Compound, Space group, Case, Functional, Remark, "Distance from the Mo atom to its nearest neighbour, O (charge +4) [Å]"
rutile TiO₂, P4₂/mnm, molybdenum at an interstitial site, HSE06, the guest may have taken a host atom's site, 1.81